compound & space group & case & functional & remark & result \\
\hline
orthorhombic TlGaAlP3(0 1 0) & Imm2 & 8.0 Å film & PBE & - & mean distance to the nearest neighbour 2.407 Å; distance between the film's outermost nuclei 6.658 Å; shortest distance between two atoms 2.340 Å \\
cubic Cu2O(1 1 1) & Pn-3m & 9.9 Å film & PBE & - & mean distance to the nearest neighbour 1.869 Å; shortest distance between two atoms 1.842 Å \\
trigonal CdHgS2(11-20) & P3m1 & 4.2 Å film & PBE & - & mean distance to the nearest neighbour 2.476 Å; distance between the film's outermost nuclei 2.476 Å; shortest distance between two atoms 2.471 Å \\
rutile HfO2 & P42/mnm & (100) surface, 12.1 Å film & PBE & - & mean distance to the nearest neighbour 2.042 Å; distance between the film's outermost nuclei 11.76 Å; shortest distance between two atoms 1.995 Å \\
Mg & - & film, in (10-11) orientation,, about 11 Å thick, with Li for the outermost Mg & PBE & - & mean distance to the nearest neighbour 3.114 Å; height between the outermost atoms 9.139 Å; distance from a replaced site to the nearest atom of the rest of the film 3.023 Å \\
Pd3P2S8 & P-3m1 & sheet, 2 layers & PBE+D3(BJ) & - & mean distance to the nearest neighbour 2.117 Å; height between the outermost atoms 16.10 Å; mean spacing of the layers 7.330 Å \\
orthorhombic CaZrS3(0 1 0) & Pnma & 3.7 Å film & PBEsol & - & mean distance to the nearest neighbour 2.446 Å; distance between the film's outermost nuclei 3.194 Å; shortest distance between two atoms 2.346 Å \\
monoclinic Si3C2Ge(1 0 0) & C2 & 14.9 Å film & PBEsol & - & mean distance to the nearest neighbour 1.966 Å; distance between the film's outermost nuclei 14.66 Å; shortest distance between two atoms 1.792 Å \\
TiPdSi2 & P21/m & (010) surface, 7.0 Å film & PBEsol & - & mean distance to the nearest neighbour 2.414 Å; distance between the film's outermost nuclei 5.660 Å; shortest distance between two atoms 2.315 Å \\
trigonal In2PSb(11-20) & P3m1 & 8.7 Å film & PBEsol & - & mean distance to the nearest neighbour 2.594 Å; distance between the film's outermost nuclei 7.647 Å; shortest distance between two atoms 2.502 Å \\
Ta2NbN3 & P-62m & (10-10) surface, 9.0 Å film & PBEsol & - & mean distance to the nearest neighbour 2.029 Å; distance between the film's outermost nuclei 8.054 Å; shortest distance between two atoms 1.961 Å \\
Pd2Si & P-62m & (10-10) surface, 5.6 Å film & PBEsol & - & mean distance to the nearest neighbour 2.390 Å; distance between the film's outermost nuclei 4.133 Å; shortest distance between two atoms 2.379 Å \\
monoclinic SiC(0 1 0) & Cm & 5.6 Å film & PBE & - & mean distance to the nearest neighbour 1.689 Å; distance between the film's outermost nuclei 4.669 Å; shortest distance between two atoms 1.408 Å \\
rhombohedral TiVC2(11-20) & R-3m & 4.5 Å film & PBE & - & mean distance to the nearest neighbour 2.033 Å; distance between the film's outermost nuclei 3.064 Å; shortest distance between two atoms 1.991 Å \\
orthorhombic PdSeS(0 1 0) & Pca21 & 11.4 Å film & PBEsol & - & mean distance to the nearest neighbour 2.267 Å; distance between the film's outermost nuclei 10.31 Å; shortest distance between two atoms 2.232 Å \\
Co2PdNi2 & I4mm & (110) surface, 7.1 Å film & LDA & - & mean distance to the nearest neighbour 2.364 Å; distance between the film's outermost nuclei 5.734 Å; shortest distance between two atoms 2.305 Å \\
C49 TiSi2(0 0 1) & Cmcm & 8.9 Å film & PBEsol & - & mean distance to the nearest neighbour 2.465 Å; distance between the film's outermost nuclei 7.339 Å; shortest distance between two atoms 2.367 Å \\
hexagonal NaBaP(10-10) & P-62m & 13.6 Å film & PBEsol & - & mean distance to the nearest neighbour 3.011 Å; distance between the film's outermost nuclei 12.43 Å; shortest distance between two atoms 2.846 Å \\
B2 ScAg & Pm-3m & (110) surface, 9.7 Å film & PBE & - & mean distance to the nearest neighbour 2.887 Å; distance between the film's outermost nuclei 7.248 Å; shortest distance between two atoms 2.865 Å \\
monoclinic PbSn2O3(0 1 0) & P21/m & 5.9 Å film & PBEsol & - & mean distance to the nearest neighbour 2.164 Å; distance between the film's outermost nuclei 3.903 Å; shortest distance between two atoms 2.123 Å \\
BiSb3Te6 & Cm & sheet, 2 layers & PBE+D3(BJ) & - & mean distance to the nearest neighbour 2.905 Å; height between the outermost atoms 9.754 Å; mean spacing of the layers 6.125 Å \\
rhombohedral Al2PAs(11-20) & R3m & 4.0 Å film & PBE & - & mean distance to the nearest neighbour 2.342 Å; distance between the film's outermost nuclei 2.578 Å; shortest distance between two atoms 2.306 Å \\
rhombohedral Sb2SeTe2 & R3m & 2D sheet, 3 layers & PBE+D3(BJ) & - & mean distance to the nearest neighbour 2.953 Å; height between the outermost atoms 26.73 Å; mean spacing of the layers 9.743 Å \\
CrB2 & - & film, in (11-20) orientation,, about 7 Å thick, with W for the outermost Cr & PBEsol & - & mean distance to the nearest neighbour 1.863 Å; height between the outermost atoms 6.184 Å; distance from a replaced site to the nearest atom of the rest of the film 2.209 Å \\
monoclinic RuNiSi2(1 0 0) & P21 & 13.7 Å film & r2SCAN & - & mean distance to the nearest neighbour 2.342 Å; distance between the film's outermost nuclei 12.58 Å; shortest distance between two atoms 2.298 Å \\
NaTl & Fd-3m & (001) surface, 11.2 Å film & PBEsol & - & mean distance to the nearest neighbour 3.247 Å; distance between the film's outermost nuclei 10.08 Å; shortest distance between two atoms 3.183 Å \\
tetragonal RhAl3(1 1 0) & P4/mmm & 10.1 Å film & PBEsol & - & mean distance to the nearest neighbour 2.602 Å; distance between the film's outermost nuclei 8.181 Å; shortest distance between two atoms 2.507 Å \\
VOCl & Pmmn & sheet, 1 layer & r²SCAN+D3(BJ) & - & mean distance to the nearest neighbour 2.099 Å; height between the outermost atoms 5.241 Å; lattice constant a 3.317 Å; lattice constant b 3.750 Å \\
orthorhombic SrZrO3(1 0 0) & Pnma & 8.7 Å film & PBEsol & - & mean distance to the nearest neighbour 2.112 Å; distance between the film's outermost nuclei 7.617 Å; shortest distance between two atoms 1.924 Å \\
trigonal MgCdSe2(11-20) & P3m1 & 10.7 Å film & PBEsol & - & mean distance to the nearest neighbour 2.558 Å; distance between the film's outermost nuclei 9.005 Å; shortest distance between two atoms 2.483 Å \\
VFe & Pm-3m & (110) surface, 12.2 Å film & PBE & doubtful & mean distance to the nearest neighbour 2.438 Å; distance between the film's outermost nuclei 10.27 Å; shortest distance between two atoms 2.324 Å \\
MoPt2-type VPt2 & Immm & (010) surface, 7.6 Å film & PBEsol & - & mean distance to the nearest neighbour 2.616 Å; distance between the film's outermost nuclei 5.658 Å; shortest distance between two atoms 2.575 Å \\